Q: What does r²SCAN give for a (001)-oriented tetragonal Pt₂Sc surface [I4₁/amd]?
A: The work function Φ is 4.5 eV.

Q: What does r²SCAN give for a (001)-oriented tetragonal nickel monoboride surface [P4₂/nmc] (no spin)?
A: The work function Φ is 5.2 eV.